First-principles data

Ba$_4$CaAg intermetallic (space group P4/mmm, #123), (110) face, 5.8 Å thick
functional: DFT-HSE06
WF: 2.33 eV

Ca$_4$Ag$_2$ZnGa intermetallic (space group R$\bar{3}$m, #166), (11$\bar{2}$0) face, 5.1 Å thick
functional: GAM
WF: 2.79 eV

AuSn intermetallic (space group Pnma, #62), (110) face, 9.9 Å thick
functional: DFT-r2SCAN
WF: 4.28 eV

silver tin antimonide (AgSn$_4$Sb$_5$) (space group I4/mmm, #139), (110) face, 12.0 Å thick
functional: r2SCAN+SOC
WF: 4.56 eV

Hf6Zr2N (space group Fm-3m), (111) surface, 20.6 Å film
functional: vdW-DF3-opt2
WF: 4.60 eV

GeSc$_6$Te$_5$(010) (space group C2/m, #12), 12.2 Å thick
functional: DFT-PBEsol
WF: 3.38 eV

RuPt$_2$Al$_4$ intermetallic (space group R$\bar{3}$m, #166), (10$\bar{1}$1) face, 10.8 Å thick
functional: HSE12s+SOC
WF: 4.41 eV

HfAuIn (space group I4/mmm), (110) surface, 7.2 Å film
functional: DFT-r2SCAN
WF: 4.26 eV

CaPdIn2 (space group Cmcm), (001) surface, 3.9 Å film
functional: HSE03
WF: 3.54 eV

TiAu2Cu (space group P4/mmm), (110) surface, 6.3 Å film
functional: DFT-r2SCAN
WF: 4.47 eV

hafnium molybdenum nitride (HfMoN$_2$) (space group Pnma, #62), (100) face, 10.9 Å thick
functional: DFT-PBEsol
WF: 4.46 eV

Ag$_3$Cu intermetallic, slab cut parallel to the (0001) plane, ~9 Å thick, outermost Ag replaced by Zn
functional: DFT-PBEsol
WF: 4.56 eV

SrRh$_2$Sn$_2$ intermetallic (space group P4/nmm, #129), (100) face, 9.0 Å thick
functional: DFT-PBEsol
WF: 3.87 eV

SSb$_4$Sc$_5$(110) (space group I4/mmm, #139), 5.7 Å thick
functional: DFT-r2SCAN
WF: 3.95 eV

NbPtPd$_4$ intermetallic (space group Cmmm, #65), (100) face, 5.9 Å thick
functional: DFT-PBEsol
WF: 4.78 eV

AgIn intermetallic, slab cut parallel to the (100) plane, ≈13-Å-thick layer with the outermost In substituted by Sn, indices in the ordered crystal's lattice basis
functional: DFT-r2SCAN
WF: 4.22 eV

Sc$_4$Pd$_2$AuIn intermetallic (space group R$\bar{3}$m, #166), (11$\bar{2}$0) face, 4.7 Å thick
functional: DFT-HSE06
WF: 3.60 eV

thallium nickel oxide (TlNiO$_3$) (space group Pnma, #62), (001) face, 7.8 Å thick
functional: DFT-PBEsol
remark: doubtful
WF: 5.93 eV

palladium telluride (Pd$_5$Te$_2$) (space group C2/m, #12), (100) face, 12.4 Å thick
functional: DFT-r2SCAN
remark: doubtful: the cells may differ in a second way, such as a distortion that only some of them made, so their differences needn't come from the stated change
WF: 4.82 eV

Mn$_4$Fe$_2$PtNi$_3$ intermetallic (space group P4mm, #99), (110) face, 4.0 Å thick
functional: DFT-HSE06
WF: 3.95 eV

V$_2$Al$_3$ intermetallic (space group P4$_1$32, #213), (001) face, 6.6 Å thick
functional: HSEsol
WF: 4.27 eV

Fe4ZnGa (space group C2/m), (100) surface, 10.5 Å film
functional: HISS
WF: 3.78 eV

CeSn intermetallic (space group P6$_3$/mmc, #194), (10$\bar{1}$0) face, 11.3 Å thick
functional: DFT-PBEsol
WF: 2.58 eV

NiAl$_2$ intermetallic (space group I4/mmm, #139), (100) face, 10.0 Å thick
functional: mBEEF
WF: 4.72 eV